## rhombohedral TiBaO$_3$
PBEsol results
remark: the same calculation in r2SCAN+rVV10 missed its lab check; the cell is polar, so this may be a frozen ferroelectric's response
static dielectric constant (at 0 K): 56

## Sr3Hf2O7 (Cmc21)
PBEsol results
remark: not checked against measurements
static dielectric constant (at 0 K): 25

## B1 BaO
r2SCAN+rVV10 with PBEsol's Born charges and ε∞ results
remark: the soft mode is very sensitive to the pseudopotentials
static dielectric constant (at 0 K): 53

## barium titanium oxide (Ba$_2$TiO$_4$) (Cmcm, orthorhombic)
r2SCAN+rVV10 with PBEsol's Born charges and ε∞ results
remark: this method missed its lab check; functionals disagree over twofold along one direction; functionals give different space groups
static dielectric constant (at 0 K): 72

## strontium zirconium oxide (Sr$_2$ZrO$_4$) (P4$_2$/ncm, tetragonal)
PBEsol results
static dielectric constant (at 0 K): 23

## cadmium hafnium oxide (CdHfO$_3$) (R3c, rhombohedral)
PBEsol results
remark: not checked against measurements
static dielectric constant (at 0 K): 26

## Ruddlesden-Popper Ba2SnO4 (I4/mmm)
PBEsol results
static dielectric constant (at 0 K): 20

## calcium zirconium oxide (Ca$_4$Zr$_3$O$_{10}$) (P2$_1$/c, monoclinic)
LDA results
remark: the Ruddlesden-Popper cell can't hold tilts that may lower it
static dielectric constant (at 0 K): 25